Formula; System; Method; Remark; Result
Ca3Zr2O7 in the Ruddlesden-Popper structure; Cmc2_1, fully optimized at zero pressure, axes referred to the Ruddlesden-Popper aristotype, a ≤ b; GGA-PBEsol; not checked against measurements; "mean angle subtended at a shared anion by adjacent octahedral cations 145.6 deg; greatest deviation of any interaxial angle from 90° 1.7 deg"
extra ruthenium atom in amorphous SiO2 with an OH content of one group per six Si atoms; defect charge 0, energetically preferred site of each cell, arithmetic mean over cells; r2SCAN meta-GGA; "this method missed its lab check; the glass is a bond-switching model"; separation of the ruthenium atom from its closest neighbor 1.72 Å